Simulation summary

According to r2SCAN, WNi2Ru in P4/mmm has a formation energy from the elements of -0.01 eV per atom.
According to r2SCAN, Ca3Rh4Si4 in I-43m has a formation energy from the elements of -0.96 eV per atom.
At the r2SCAN level, CoPd2S2 in Ibam shows a formation energy from the elements of -0.29 eV per atom.
At the r2SCAN level, SmPtAl in Pnma shows a formation energy from the elements of -1.20 eV per atom.
According to r2SCAN, Pb4Sn2Sb2O13 in Imm2 has a formation energy from the elements of -1.61 eV per atom.
At the r2SCAN level, Hf3Fe2Pd2As4 in Pm shows a formation energy from the elements of -0.71 eV per atom.
According to r2SCAN, Y5Rh5Ga in Cmcm has a formation energy from the elements of -0.86 eV per atom.
At the r2SCAN+rVV10 level, RbInSnCl4 in I4mm shows a formation energy from the elements of -1.40 eV per atom.